Relaxed structures from a DFT study of Ir(MeCp)(cod) adsorbed on Ir(111) precovered with 5.0 O per nm²

They can include metastable forms and reference structures, such as a clean host or a free molecule. Learned potentials proposed many of the starting structures, and made any amorphous part.

A slab (C14H19Ir151O8), relaxed in rev-vdW-DF2 with the first 100 atoms held:
192
Lattice="13.643 0 0 -6.8215 11.8152 0 0 0 32.5" pbc="T T F"
Ir 1.364 0.788 6
Ir 4.093 0.788 6
Ir 6.821 0.788 6
Ir 9.55 0.788 6
Ir 12.279 0.788 6
Ir 0 3.151 6
Ir 2.729 3.151 6
Ir 5.457 3.151 6
Ir 8.186 3.151 6
Ir 10.914 3.151 6
Ir -1.364 5.514 6
Ir 1.364 5.514 6
Ir 4.093 5.514 6
Ir 6.822 5.514 6
Ir 9.55 5.514 6
Ir -2.729 7.877 6
Ir 0 7.877 6
Ir 2.729 7.877 6
Ir 5.457 7.877 6
Ir 8.186 7.877 6
Ir -4.093 10.24 6
Ir -1.364 10.24 6
Ir 1.364 10.24 6
Ir 4.093 10.24 6
Ir 6.822 10.24 6
Ir 0 0 8.228
Ir 2.729 0 8.228
Ir 5.457 0 8.228
Ir 8.186 0 8.228
Ir 10.914 0 8.228
Ir -1.364 2.363 8.228
Ir 1.364 2.363 8.228
Ir 4.093 2.363 8.228
Ir 6.822 2.363 8.228
Ir 9.55 2.363 8.228
Ir -2.729 4.726 8.228
Ir 0 4.726 8.228
Ir 2.729 4.726 8.228
Ir 5.457 4.726 8.228
Ir 8.186 4.726 8.228
Ir -4.093 7.089 8.228
Ir -1.364 7.089 8.228
Ir 1.364 7.089 8.228
Ir 4.093 7.089 8.228
Ir 6.821 7.089 8.228
Ir -5.457 9.452 8.228
Ir -2.729 9.452 8.228
Ir 0 9.452 8.228
Ir 2.729 9.452 8.228
Ir 5.457 9.452 8.228
Ir 0 1.575 10.456
Ir 2.729 1.575 10.456
Ir 5.457 1.575 10.456
Ir 8.186 1.575 10.456
Ir 10.914 1.575 10.456
Ir -1.364 3.938 10.456
Ir 1.364 3.938 10.456
Ir 4.093 3.938 10.456
Ir 6.822 3.938 10.456
Ir 9.55 3.938 10.456
Ir -2.729 6.301 10.456
Ir 0 6.301 10.456
Ir 2.729 6.301 10.456
Ir 5.457 6.301 10.456
Ir 8.186 6.301 10.456
Ir -4.093 8.665 10.456
Ir -1.364 8.665 10.456
Ir 1.364 8.665 10.456
Ir 4.093 8.665 10.456
Ir 6.821 8.665 10.456
Ir -5.457 11.027 10.456
Ir -2.729 11.027 10.456
Ir 0 11.027 10.456
Ir 2.729 11.027 10.456
Ir 5.457 11.027 10.456
Ir 1.364 0.788 12.684
Ir 4.093 0.788 12.684
Ir 6.821 0.788 12.684
Ir 9.55 0.788 12.684
Ir 12.279 0.788 12.684
Ir 0 3.151 12.684
Ir 2.729 3.151 12.684
Ir 5.457 3.151 12.684
Ir 8.186 3.151 12.684
Ir 10.914 3.151 12.684
Ir -1.364 5.514 12.684
Ir 1.364 5.514 12.684
Ir 4.093 5.514 12.684
Ir 6.822 5.514 12.684
Ir 9.55 5.514 12.684
Ir -2.729 7.877 12.684
Ir 0 7.877 12.684
Ir 2.729 7.877 12.684
Ir 5.457 7.877 12.684
Ir 8.186 7.877 12.684
Ir -4.093 10.24 12.684
Ir -1.364 10.24 12.684
Ir 1.364 10.24 12.684
Ir 4.093 10.24 12.684
Ir 6.822 10.24 12.684
Ir 2.73 0.017 14.915
Ir 5.457 -0.001 14.895
Ir 10.915 0.016 14.9
Ir 4.093 2.349 14.924
Ir -1.352 2.364 14.908
Ir 1.36 2.368 14.876
Ir 6.823 2.379 14.904
Ir 9.539 2.355 14.902
Ir -2.722 4.737 14.905
Ir 0 4.727 14.927
Ir 2.724 4.73 14.886
Ir 5.44 4.72 14.908
Ir 8.199 4.718 14.902
Ir -1.364 7.083 14.878
Ir 1.363 7.083 14.889
Ir 4.107 7.097 14.918
Ir 6.819 7.088 14.879
Ir 9.536 7.079 14.901
Ir -2.714 9.448 14.915
Ir 2.716 9.44 14.908
Ir -5.438 9.464 14.923
Ir -0.009 9.459 14.923
Ir 5.455 9.452 14.88
Ir 1.377 11.806 14.908
Ir 6.808 11.803 14.904
Ir -0.021 1.544 17.132
Ir 5.471 1.586 17.124
Ir 8.186 1.576 17.119
Ir 10.917 1.587 17.117
Ir 4.091 3.93 17.11
Ir 9.561 3.932 17.121
Ir -1.315 3.964 17.14
Ir 6.825 3.953 17.115
Ir -2.764 6.297 17.123
Ir 2.78 6.33 17.071
Ir 5.424 6.332 17.149
Ir 8.169 6.285 17.115
Ir 4.102 8.623 17.144
Ir -4.134 8.675 17.111
Ir 1.351 8.665 17.105
Ir 6.861 8.685 17.07
Ir -5.472 10.986 17.117
Ir -2.73 11.033 17.117
Ir 0.015 11.033 17.128
Ir 2.744 11.023 17.119
Ir 5.432 11.019 17.115
Ir 2.775 1.563 17.189
Ir 1.324 3.992 17.166
Ir 0.029 6.243 17.164
Ir -1.35 8.719 17.199
O 1.326 0.733 18.444
O 2.701 3.236 18.446
O 10.936 3.165 18.446
O 6.796 5.528 18.449
O -2.797 7.868 18.436
O 6.839 0.789 18.461
O 0.058 7.816 18.453
O 4.089 10.215 18.454
H -3.189 10.944 19.242
H 8.511 8.823 19.628
H 4.985 1.406 19.898
H -1.538 9.348 20.011
H 3.248 1.286 20.21
C -2.612 11.21 20.184
H 7.079 11.12 20.388
C 4.226 0.874 20.501
C -1.645 10.253 20.616
C -4.979 8.797 20.707
H -3.474 7.147 20.936
H 0.428 10.003 21.13
H 5.914 10.093 21.248
H -0.119 11.674 21.167
C 6.887 10.608 21.342
C -4.117 7.89 21.402
C -0.416 10.646 21.425
C 7.969 9.628 21.657
Ir -3.471 10.066 21.766
C 4.456 1.132 22.001
H 6.793 11.368 22.13
H 5.528 1.264 22.213
H 3.969 2.08 22.276
C -4.214 8.187 22.79
C 3.89 0.008 22.857
C -0.68 10.499 22.935
C -5.151 9.273 22.951
H -0.409 9.479 23.249
C -2.137 10.715 23.303
H 3.058 0.297 23.509
H -0.035 11.184 23.519
H -3.663 7.696 23.588
H -5.461 9.709 23.899
H -2.421 10.267 24.263

A slab (C14H19Ir151O8), relaxed in rev-vdW-DF2 with the first 100 atoms held:
192
Lattice="13.643 0 0 -6.8215 11.8152 0 0 0 32.5" pbc="T T F"
Ir 1.364 0.788 6
Ir 4.093 0.788 6
Ir 6.821 0.788 6
Ir 9.55 0.788 6
Ir 12.279 0.788 6
Ir 0 3.151 6
Ir 2.729 3.151 6
Ir 5.457 3.151 6
Ir 8.186 3.151 6
Ir 10.914 3.151 6
Ir -1.364 5.514 6
Ir 1.364 5.514 6
Ir 4.093 5.514 6
Ir 6.822 5.514 6
Ir 9.55 5.514 6
Ir -2.729 7.877 6
Ir 0 7.877 6
Ir 2.729 7.877 6
Ir 5.457 7.877 6
Ir 8.186 7.877 6
Ir -4.093 10.24 6
Ir -1.364 10.24 6
Ir 1.364 10.24 6
Ir 4.093 10.24 6
Ir 6.822 10.24 6
Ir 0 0 8.228
Ir 2.729 0 8.228
Ir 5.457 0 8.228
Ir 8.186 0 8.228
Ir 10.914 0 8.228
Ir -1.364 2.363 8.228
Ir 1.364 2.363 8.228
Ir 4.093 2.363 8.228
Ir 6.822 2.363 8.228
Ir 9.55 2.363 8.228
Ir -2.729 4.726 8.228
Ir 0 4.726 8.228
Ir 2.729 4.726 8.228
Ir 5.457 4.726 8.228
Ir 8.186 4.726 8.228
Ir -4.093 7.089 8.228
Ir -1.364 7.089 8.228
Ir 1.364 7.089 8.228
Ir 4.093 7.089 8.228
Ir 6.821 7.089 8.228
Ir -5.457 9.452 8.228
Ir -2.729 9.452 8.228
Ir 0 9.452 8.228
Ir 2.729 9.452 8.228
Ir 5.457 9.452 8.228
Ir 0 1.575 10.456
Ir 2.729 1.575 10.456
Ir 5.457 1.575 10.456
Ir 8.186 1.575 10.456
Ir 10.914 1.575 10.456
Ir -1.364 3.938 10.456
Ir 1.364 3.938 10.456
Ir 4.093 3.938 10.456
Ir 6.822 3.938 10.456
Ir 9.55 3.938 10.456
Ir -2.729 6.301 10.456
Ir 0 6.301 10.456
Ir 2.729 6.301 10.456
Ir 5.457 6.301 10.456
Ir 8.186 6.301 10.456
Ir -4.093 8.665 10.456
Ir -1.364 8.665 10.456
Ir 1.364 8.665 10.456
Ir 4.093 8.665 10.456
Ir 6.821 8.665 10.456
Ir -5.457 11.027 10.456
Ir -2.729 11.027 10.456
Ir 0 11.027 10.456
Ir 2.729 11.027 10.456
Ir 5.457 11.027 10.456
Ir 1.364 0.788 12.684
Ir 4.093 0.788 12.684
Ir 6.821 0.788 12.684
Ir 9.55 0.788 12.684
Ir 12.279 0.788 12.684
Ir 0 3.151 12.684
Ir 2.729 3.151 12.684
Ir 5.457 3.151 12.684
Ir 8.186 3.151 12.684
Ir 10.914 3.151 12.684
Ir -1.364 5.514 12.684
Ir 1.364 5.514 12.684
Ir 4.093 5.514 12.684
Ir 6.822 5.514 12.684
Ir 9.55 5.514 12.684
Ir -2.729 7.877 12.684
Ir 0 7.877 12.684
Ir 2.729 7.877 12.684
Ir 5.457 7.877 12.684
Ir 8.186 7.877 12.684
Ir -4.093 10.24 12.684
Ir -1.364 10.24 12.684
Ir 1.364 10.24 12.684
Ir 4.093 10.24 12.684
Ir 6.822 10.24 12.684
Ir 2.729 0.019 14.912
Ir 5.46 0 14.882
Ir 10.916 0.017 14.9
Ir 4.093 2.346 14.916
Ir -1.352 2.365 14.905
Ir 1.36 2.369 14.875
Ir 6.822 2.38 14.908
Ir 9.539 2.356 14.903
Ir -2.721 4.738 14.905
Ir 0.004 4.726 14.925
Ir 2.726 4.738 14.899
Ir 5.437 4.721 14.905
Ir 8.2 4.719 14.901
Ir -1.362 7.083 14.879
Ir 1.375 7.08 14.906
Ir 4.098 7.09 14.939
Ir 6.817 7.09 14.878
Ir 9.536 7.081 14.905
Ir -2.713 9.442 14.912
Ir 2.715 9.436 14.908
Ir 5.454 9.449 14.882
Ir -5.439 9.463 14.921
Ir -0.009 9.459 14.923
Ir 1.377 11.807 14.91
Ir 6.81 11.803 14.906
Ir -0.02 1.545 17.128
Ir 5.468 1.58 17.133
Ir 8.183 1.575 17.12
Ir 10.917 1.587 17.116
Ir 4.104 3.917 17.089
Ir 9.561 3.935 17.121
Ir -1.323 3.963 17.137
Ir 1.317 3.976 17.149
Ir 6.829 3.956 17.112
Ir 0.012 6.248 17.143
Ir -2.765 6.303 17.124
Ir 5.452 6.33 17.122
Ir 8.171 6.286 17.113
Ir 4.114 8.65 17.119
Ir -4.134 8.684 17.13
Ir 1.346 8.674 17.1
Ir 6.867 8.688 17.073
Ir -5.461 10.986 17.126
Ir -2.722 11.03 17.076
Ir 0.01 11.04 17.129
Ir 2.745 11.025 17.12
Ir 5.434 11.025 17.114
Ir 2.79 1.547 17.209
Ir 2.764 6.331 17.183
Ir -1.357 8.729 17.215
O 1.323 0.738 18.441
O 2.697 3.227 18.442
O 10.933 3.165 18.447
O -2.801 7.872 18.441
O 6.823 0.797 18.468
O 6.804 5.527 18.463
O 0.046 7.827 18.452
O 4.09 10.227 18.462
H 3.399 5.295 19.274
C 2.779 6.29 19.339
H 0.783 5.333 19.902
H 4.526 7.651 19.906
H 5.602 3.188 20.067
C 1.576 6.03 20.172
C 3.547 7.255 20.17
H 5.976 5.411 20.819
H 4.128 1.623 20.936
H 2.234 2.983 20.922
C 5.494 3.29 21.159
C 1.536 6.922 21.276
C 2.763 7.661 21.277
Ir 3.326 5.397 21.351
C 5.36 4.77 21.462
C 4.273 2.472 21.622
H 6.432 2.893 21.591
C 2.999 3.311 21.634
H -0.312 7.823 21.797
H 3.048 8.407 22.016
C 0.394 7.088 22.219
H -0.158 6.148 22.35
H 4.441 2.036 22.619
C 4.975 5.301 22.734
C 2.527 4.031 22.781
H 1.44 4.168 22.852
H 5.309 6.32 22.956
H 0.725 7.451 23.201
H 5.329 3.497 23.86
C 4.734 4.417 23.952
C 3.241 4.087 24.115
H 3.101 3.138 24.668
H 2.759 4.871 24.72
H 5.101 4.93 24.853

A slab (C14H19Ir151O8), relaxed in rev-vdW-DF2 with the first 100 atoms held:
192
Lattice="13.643 0 0 -6.8215 11.8152 0 0 0 32.5" pbc="T T F"
Ir 1.364 0.788 6
Ir 4.093 0.788 6
Ir 6.821 0.788 6
Ir 9.55 0.788 6
Ir 12.279 0.788 6
Ir 0 3.151 6
Ir 2.729 3.151 6
Ir 5.457 3.151 6
Ir 8.186 3.151 6
Ir 10.914 3.151 6
Ir -1.364 5.514 6
Ir 1.364 5.514 6
Ir 4.093 5.514 6
Ir 6.822 5.514 6
Ir 9.55 5.514 6
Ir -2.729 7.877 6
Ir 0 7.877 6
Ir 2.729 7.877 6
Ir 5.457 7.877 6
Ir 8.186 7.877 6
Ir -4.093 10.24 6
Ir -1.364 10.24 6
Ir 1.364 10.24 6
Ir 4.093 10.24 6
Ir 6.822 10.24 6
Ir 0 0 8.228
Ir 2.729 0 8.228
Ir 5.457 0 8.228
Ir 8.186 0 8.228
Ir 10.914 0 8.228
Ir -1.364 2.363 8.228
Ir 1.364 2.363 8.228
Ir 4.093 2.363 8.228
Ir 6.822 2.363 8.228
Ir 9.55 2.363 8.228
Ir -2.729 4.726 8.228
Ir 0 4.726 8.228
Ir 2.729 4.726 8.228
Ir 5.457 4.726 8.228
Ir 8.186 4.726 8.228
Ir -4.093 7.089 8.228
Ir -1.364 7.089 8.228
Ir 1.364 7.089 8.228
Ir 4.093 7.089 8.228
Ir 6.821 7.089 8.228
Ir -5.457 9.452 8.228
Ir -2.729 9.452 8.228
Ir 0 9.452 8.228
Ir 2.729 9.452 8.228
Ir 5.457 9.452 8.228
Ir 0 1.575 10.456
Ir 2.729 1.575 10.456
Ir 5.457 1.575 10.456
Ir 8.186 1.575 10.456
Ir 10.914 1.575 10.456
Ir -1.364 3.938 10.456
Ir 1.364 3.938 10.456
Ir 4.093 3.938 10.456
Ir 6.822 3.938 10.456
Ir 9.55 3.938 10.456
Ir -2.729 6.301 10.456
Ir 0 6.301 10.456
Ir 2.729 6.301 10.456
Ir 5.457 6.301 10.456
Ir 8.186 6.301 10.456
Ir -4.093 8.665 10.456
Ir -1.364 8.665 10.456
Ir 1.364 8.665 10.456
Ir 4.093 8.665 10.456
Ir 6.821 8.665 10.456
Ir -5.457 11.027 10.456
Ir -2.729 11.027 10.456
Ir 0 11.027 10.456
Ir 2.729 11.027 10.456
Ir 5.457 11.027 10.456
Ir 1.364 0.788 12.684
Ir 4.093 0.788 12.684
Ir 6.821 0.788 12.684
Ir 9.55 0.788 12.684
Ir 12.279 0.788 12.684
Ir 0 3.151 12.684
Ir 2.729 3.151 12.684
Ir 5.457 3.151 12.684
Ir 8.186 3.151 12.684
Ir 10.914 3.151 12.684
Ir -1.364 5.514 12.684
Ir 1.364 5.514 12.684
Ir 4.093 5.514 12.684
Ir 6.822 5.514 12.684
Ir 9.55 5.514 12.684
Ir -2.729 7.877 12.684
Ir 0 7.877 12.684
Ir 2.729 7.877 12.684
Ir 5.457 7.877 12.684
Ir 8.186 7.877 12.684
Ir -4.093 10.24 12.684
Ir -1.364 10.24 12.684
Ir 1.364 10.24 12.684
Ir 4.093 10.24 12.684
Ir 6.822 10.24 12.684
Ir 2.728 0.017 14.915
Ir 10.914 0.019 14.903
Ir -1.354 2.361 14.902
Ir 1.362 2.366 14.872
Ir 4.091 2.351 14.92
Ir 6.822 2.378 14.905
Ir 9.538 2.355 14.901
Ir -2.723 4.738 14.901
Ir -0.001 4.711 14.92
Ir 2.725 4.747 14.907
Ir 5.441 4.718 14.91
Ir 8.2 4.717 14.902
Ir -1.362 7.092 14.887
Ir 1.359 7.092 14.887
Ir 4.105 7.099 14.925
Ir 6.821 7.09 14.883
Ir 9.536 7.081 14.9
Ir 5.442 9.442 14.905
Ir -5.443 9.463 14.921
Ir -2.724 9.457 14.891
Ir -0.001 9.454 14.925
Ir 2.721 9.452 14.879
Ir -1.362 11.812 14.897
Ir 1.373 11.804 14.909
Ir 6.805 11.8 14.908
Ir -0.019 1.546 17.133
Ir 5.471 1.581 17.124
Ir 8.186 1.569 17.117
Ir 10.924 1.595 17.111
Ir -1.315 3.943 17.136
Ir 4.089 3.935 17.104
Ir 6.835 3.947 17.115
Ir 9.566 3.935 17.123
Ir -0.005 6.249 17.073
Ir -2.74 6.314 17.116
Ir 2.742 6.316 17.109
Ir 5.465 6.295 17.132
Ir 8.188 6.281 17.12
Ir -4.117 8.671 17.119
Ir -1.315 8.68 17.146
Ir 6.86 8.683 17.069
Ir -5.458 10.979 17.119
Ir -2.732 11.034 17.117
Ir 0.024 10.97 17.145
Ir 5.438 11.028 17.104
Ir 2.744 11.053 17.131
Ir 2.779 1.557 17.188
Ir 1.331 3.984 17.153
Ir 4.16 8.624 17.223
Ir 1.295 8.669 17.169
O 1.324 0.73 18.441
O 6.835 0.759 18.441
O 2.708 3.23 18.447
O 10.933 3.167 18.45
O -2.725 7.896 18.431
O 2.643 7.859 18.445
O 6.823 5.513 18.464
O 4.101 10.292 18.464
H -3.193 10.922 19.222
H 8.505 8.81 19.627
H 4.95 1.411 19.862
H -1.51 9.356 19.971
H 3.22 1.259 20.195
C -2.607 11.2 20.156
H 7.092 11.109 20.422
C 4.208 0.864 20.474
C -1.624 10.257 20.582
C -4.967 8.779 20.703
H -3.46 7.127 20.901
H 0.458 10.038 21.081
H -0.113 11.699 21.118
H 5.94 10.076 21.291
C -4.093 7.87 21.38
C 6.913 10.591 21.375
C -0.394 10.668 21.381
C 7.999 9.609 21.668
Ir -3.438 10.045 21.744
C 4.449 1.126 21.971
H 5.522 1.271 22.173
H 3.953 2.067 22.25
H 6.83 11.345 22.17
C -4.165 8.162 22.771
C -2.915 11.809 22.831
C -0.644 10.52 22.893
C -5.1 9.248 22.951
H -0.353 9.505 23.207
C -2.102 10.711 23.27
H 3.075 0.271 23.489
H -0.006 11.217 23.47
H -3.603 7.667 23.558
H -5.394 9.682 23.905
H -2.373 10.259 24.232

A slab (C14H19Ir151O8), relaxed in rev-vdW-DF2 with the first 100 atoms held:
192
Lattice="13.643 0 0 -6.8215 11.8152 0 0 0 32.5" pbc="T T F"
Ir 1.364 0.788 6
Ir 4.093 0.788 6
Ir 6.821 0.788 6
Ir 9.55 0.788 6
Ir 12.279 0.788 6
Ir 0 3.151 6
Ir 2.729 3.151 6
Ir 5.457 3.151 6
Ir 8.186 3.151 6
Ir 10.914 3.151 6
Ir -1.364 5.514 6
Ir 1.364 5.514 6
Ir 4.093 5.514 6
Ir 6.822 5.514 6
Ir 9.55 5.514 6
Ir -2.729 7.877 6
Ir 0 7.877 6
Ir 2.729 7.877 6
Ir 5.457 7.877 6
Ir 8.186 7.877 6
Ir -4.093 10.24 6
Ir -1.364 10.24 6
Ir 1.364 10.24 6
Ir 4.093 10.24 6
Ir 6.822 10.24 6
Ir 0 0 8.228
Ir 2.729 0 8.228
Ir 5.457 0 8.228
Ir 8.186 0 8.228
Ir 10.914 0 8.228
Ir -1.364 2.363 8.228
Ir 1.364 2.363 8.228
Ir 4.093 2.363 8.228
Ir 6.822 2.363 8.228
Ir 9.55 2.363 8.228
Ir -2.729 4.726 8.228
Ir 0 4.726 8.228
Ir 2.729 4.726 8.228
Ir 5.457 4.726 8.228
Ir 8.186 4.726 8.228
Ir -4.093 7.089 8.228
Ir -1.364 7.089 8.228
Ir 1.364 7.089 8.228
Ir 4.093 7.089 8.228
Ir 6.821 7.089 8.228
Ir -5.457 9.452 8.228
Ir -2.729 9.452 8.228
Ir 0 9.452 8.228
Ir 2.729 9.452 8.228
Ir 5.457 9.452 8.228
Ir 0 1.575 10.456
Ir 2.729 1.575 10.456
Ir 5.457 1.575 10.456
Ir 8.186 1.575 10.456
Ir 10.914 1.575 10.456
Ir -1.364 3.938 10.456
Ir 1.364 3.938 10.456
Ir 4.093 3.938 10.456
Ir 6.822 3.938 10.456
Ir 9.55 3.938 10.456
Ir -2.729 6.301 10.456
Ir 0 6.301 10.456
Ir 2.729 6.301 10.456
Ir 5.457 6.301 10.456
Ir 8.186 6.301 10.456
Ir -4.093 8.665 10.456
Ir -1.364 8.665 10.456
Ir 1.364 8.665 10.456
Ir 4.093 8.665 10.456
Ir 6.821 8.665 10.456
Ir -5.457 11.027 10.456
Ir -2.729 11.027 10.456
Ir 0 11.027 10.456
Ir 2.729 11.027 10.456
Ir 5.457 11.027 10.456
Ir 1.364 0.788 12.684
Ir 4.093 0.788 12.684
Ir 6.821 0.788 12.684
Ir 9.55 0.788 12.684
Ir 12.279 0.788 12.684
Ir 0 3.151 12.684
Ir 2.729 3.151 12.684
Ir 5.457 3.151 12.684
Ir 8.186 3.151 12.684
Ir 10.914 3.151 12.684
Ir -1.364 5.514 12.684
Ir 1.364 5.514 12.684
Ir 4.093 5.514 12.684
Ir 6.822 5.514 12.684
Ir 9.55 5.514 12.684
Ir -2.729 7.877 12.684
Ir 0 7.877 12.684
Ir 2.729 7.877 12.684
Ir 5.457 7.877 12.684
Ir 8.186 7.877 12.684
Ir -4.093 10.24 12.684
Ir -1.364 10.24 12.684
Ir 1.364 10.24 12.684
Ir 4.093 10.24 12.684
Ir 6.822 10.24 12.684
Ir 2.729 0.005 14.873
Ir 5.469 0.002 14.927
Ir 8.191 0.003 14.939
Ir 10.911 0.005 14.88
Ir 13.624 0.006 14.925
Ir -1.341 2.377 14.947
Ir 1.365 2.369 14.877
Ir 4.078 2.354 14.906
Ir 6.82 2.355 14.874
Ir 9.551 2.357 14.882
Ir 0.004 4.726 14.878
Ir 2.736 4.73 14.927
Ir 5.465 4.716 14.913
Ir 8.177 4.732 14.922
Ir 10.909 4.705 14.925
Ir -4.083 7.079 14.904
Ir -1.361 7.091 14.873
Ir 1.351 7.075 14.905
Ir 4.089 7.104 14.913
Ir 6.821 7.088 14.881
Ir -2.736 9.446 14.896
Ir 5.455 9.44 14.923
Ir -5.461 9.468 14.903
Ir 0.012 9.461 14.922
Ir 2.722 9.457 14.873
Ir 2.732 1.544 17.124
Ir 5.414 1.551 17.107
Ir 10.923 1.579 17.076
Ir 9.531 3.939 17.105
Ir 4.041 3.954 17.132
Ir -2.725 6.312 17.101
Ir -0.029 6.321 17.124
Ir 2.714 6.255 17.127
Ir 5.463 6.306 17.076
Ir 8.186 6.315 17.117
Ir 1.324 8.64 17.115
Ir -4.064 8.685 17.12
Ir -1.379 8.693 17.057
Ir 6.831 8.661 17.123
Ir -5.448 11.03 17.098
Ir -2.717 10.998 17.062
Ir 5.451 11.015 17.108
Ir 2.71 11.073 17.148
Ir -0.045 1.51 17.219
Ir 8.218 1.532 17.15
Ir -1.447 3.937 17.215
Ir 1.44 3.982 17.164
Ir 6.827 3.994 17.211
Ir 4.144 8.642 17.212
Ir 0.017 11.037 17.159
O 5.386 3.135 18.433
O 0.062 3.193 18.391
O 2.673 7.832 18.436
O 1.42 0.732 18.476
O 8.23 3.1 18.462
O -1.392 5.596 18.478
O 8.203 7.891 18.454
O 4.074 10.309 18.461
C -0.051 10.949 19.449
H 1.009 11.236 19.552
H 5.743 1.133 19.864
H 0.086 8.703 19.854
C 5.724 0.048 19.959
H -3.393 8.324 19.979
C -0.486 9.626 19.953
C -1.834 9.706 20.419
C -2.204 11.094 20.408
H -3.172 11.49 20.715
C -2.709 8.566 20.811
H -2.121 7.662 21.023
H -3.327 8.816 21.686
Ir -0.384 10.859 21.793
H 7.144 1.612 22.23
H 1.62 9.167 22.402
H 9.289 0.692 22.743
C 7.17 0.724 22.874
H -0.597 8.444 22.985
C 1.036 9.856 23.025
H 5.043 0.901 23.168
C 5.925 0.316 23.448
C -0.286 9.424 23.368
C 8.524 0.443 23.495
H 2.924 10.497 23.834
C 1.865 10.783 23.911
H 8.704 1.119 24.353
H -2.096 9.559 24.47
C -1.048 9.877 24.594
C -1 11.406 24.783
H 1.587 10.637 24.966
H -1.908 11.738 25.306
H -0.154 11.693 25.425
H -0.673 9.358 25.497
